DFT results

## Al(N(CH3)2)2Cp/CoAl(110) (Al/Co termination)
rev-vdW-DF2 results
remark: this method missed its lab check; the program warned about an electronic state
energy of formation from gaseous Al(N(CH3)2)2Cp: -3.45 eV
ΔE_form (ref. Al(s), CH4(g), NH3(g), H2(g)): 5.78 eV

## N on O's site in amorphous InGaZnO4 of low density (5.53 g/cm³), at an O site originally bonded to Ga at 1.87 Å, In at 2.11 Å, In at 2.24 Å, In at 2.42 Å, Fermi level at the conduction band minimum, against ½N2 and ½O2
r²SCAN results
remark: a learned potential made the glass; not checked against measurements, and a related check on crystals missed; a single hole may be bound too weakly; one site in one model
E_f (q = 0): 4.80 eV

## vacant O site near the boundary between non-crystalline ZrO2 and non-crystalline Al2O3, at a depth of 5.2 Å in amorphous Al2O3 from interface 2, 3-fold coordinated by Al, EF = E_VBM of a-ZrO2, relative to molecular O2
r²SCAN results
remark: one site in one model; a lower structure may be missing; not checked against measurements
E_f (q = +2): 0.30 eV

## SiH3SiH2 surface species on the silicon termination of C54-TiSi2(111) with N(CH3)2 preadsorbed at an areal density of 3.7 nm⁻², 1.36 nm² surface supercell
RPBE//rev-vdW-DF2 results
remark: the same calculation in rev-vdW-DF2 missed its lab check on clean surfaces
formation energy w.r.t. SiH4(g) + H2(g): 0.98 eV
adsorption energy relative to that on the clean surface (positive = destabilized): 0.85 eV